## reaction SiFClBr2⁺(g) → SiFBr2⁺(g) + Cl(g)
ωB97M-V//ωB97X-D3(BJ) results
remark: not checked against measurements
dissociation energy at 0 K: 1.92 eV

## BuSH adsorbed on bare α-MoO3(010), molecular adsorption, coverage 0.77 nm⁻²
rev-vdW-DF2//r2SCAN+rVV10 results
remark: not checked against measurements; the gap nearly closes, so it's sensitive to the cell and method
adsorption energy (negative if bound): -0.41 eV

## LaIr3Ge2 in P6/mmm, r2SCAN structure
r2SCAN results
ballistic conductance per area (across the (0001) plane): 0.708 ×10¹⁵ S/m²
ballistic conductance per area (across the (10-10) plane): 0.244 ×10¹⁵ S/m²
ballistic conductance per area (across the (11-20) plane): 0.245 ×10¹⁵ S/m²
ballistic conductance per area (across the (10-11) plane): 0.594 ×10¹⁵ S/m²

## aqueous conversion of [Ru(C4H4O6)(H2O)3] (octahedral, singlet, ligand bound by 1 alcohol OH and 2 carboxyl O, protonated at alcohol O and coordinated alcohol O) to [Ru(C4H4O6)(H2O)5] (octahedral, singlet, ligand bound by 1 carboxyl O, protonated at alcohol O ×2), balanced by liquid water; ligand, in any protonation state: L-tartrate
ωB97M-V/SMD//B3LYP-D4 with no outer waters results
remark: not checked against measurements
standard Gibbs energy change at 25 °C: 6.9 kJ/mol

## (0001) slab in vacuum with 10 cation layers cleaved from bulk wurtzite AlN (space group P6_3mc), 2×2 supercell, 3 F⁻ adsorbed on the positive surface and as many H⁺ on the negative surface per 33 Å² cell
r2SCAN+rVV10 results
remark: not checked against measurements
change from the bulk in the spacing between cation layers 7 and 8 (counted from the polarization's positive face): 0.4 %
change from the bulk in the spacing between cation layers 8 and 9 (counted from the polarization's positive face): 0.4 %
change from the bulk in the spacing between cation layers 9 and 10 (counted from the polarization's positive face): 0.5 %

## the gas-phase reaction HfCl4 + cyclo[OSiH2OSiH2OSiH2] → Hf(OSiH2OSiH2OSiH2Cl)Cl3, second reactant: a molecular model of a siloxane ring of three Si; surface modeled: silica
transition-state theory with Eckart tunneling on PBE0-D3(BJ)//ωB97X-D3(BJ) results
remark: not checked against measurements
log10 of the rate constant in cm³ molecule⁻¹ s⁻¹ (100 °C, high-pressure limit): -20.4
log10 of the rate constant in cm³ molecule⁻¹ s⁻¹ (200 °C, high-pressure limit): -19.1
log10 of the rate constant in cm³ molecule⁻¹ s⁻¹ (300 °C, high-pressure limit): -18.2
log10 of the rate constant in cm³ molecule⁻¹ s⁻¹ (400 °C, high-pressure limit): -17.6

## bare Mo(110) slab, inhibitor layer of (diethylamino)trimethylsilane (bound by SiMe3(NEt2) → C4H10N* + SiC3H9*), 1.54 nm² surface unit cell, packing density 0.7 molecules/nm²
r2SCAN+rVV10 results
work function: 3.74 eV

## gaseous Mo(CO)(NO)⁺, triplet, cation of: carbonyl(nitrosyl)molybdenum
r2SCAN-D4//ωB97X-D3(BJ) results
remark: the singlet is spin-contaminated, so the true gap may differ much
electronic energy of the singlet relative to the triplet: 0.05 eV

## gaseous V(NtBu)(OEt)3
PBE0-D3(BJ) results
dipole moment: 3.31 D
HOMO energy: -7.40 eV
computed HOMO-LUMO gap: 6.46 eV
zero-point energy: 890.1 kJ/mol
standard entropy at 298 K: 611 J/(mol K)
harmonic wavenumber of the strongest infrared band: 1153 cm-1

## gas-phase reaction MoOF4 + Si(OCH3)(OSiH3)3 → MoO(OSi(OSiH3)3)F3 + CH3F, second reactant: a molecular model of a methoxy group; surface modeled: silica
transition-state theory with Eckart tunneling on PW6B95-D3(BJ)//ωB97X-D3(BJ) results
remark: not checked against measurements
log10 of the rate constant in cm³ molecule⁻¹ s⁻¹ (100 °C, high-pressure limit): -42.1
log10 of the rate constant in cm³ molecule⁻¹ s⁻¹ (200 °C, high-pressure limit): -36.5
log10 of the rate constant in cm³ molecule⁻¹ s⁻¹ (300 °C, high-pressure limit): -32.8
log10 of the rate constant in cm³ molecule⁻¹ s⁻¹ (400 °C, high-pressure limit): -30.2

## beta-Ga2O3 in C2/m, monoclinic, Pt on the Ga site (PtGa), Ga site with 6 O ligands, mean bond length 2.00 Å, net spin moment 1 μB when the charge is 0 and 0 μB when it is -1
HSE06 results
mass-weighted displacement ΔQ between the charge states (0/-1): 3.00 amu^½ Å
largest displacement of an atom between the charge states (0/-1): 0.46 Å

## Ge, substitutional Y impurity (YGe), charge-state-specific ground-state geometry
r2SCAN results
lowest principal value of the elastic dipole (positive if it expands the crystal) (charge -1, Fermi level at the valence band top): 0.3 eV
middle principal value of the elastic dipole (positive if it expands the crystal) (charge -1, Fermi level at the valence band top): 7.5 eV
highest principal value of the elastic dipole (positive if it expands the crystal) (charge -1, Fermi level at the valence band top): 7.5 eV